When tetragonal Ca₃SnSe₄(110) surface (P4/mmm, tetragonal) (t_film = 11.8 Å) is calculated with HSE, the ionization energy is 4.45 eV.

When tetragonal FrLiZnPo₂(100) surface (I4̄m2, tetragonal) (t_film = 9.1 Å) is calculated with HISS, the ionization energy is 4.81 eV.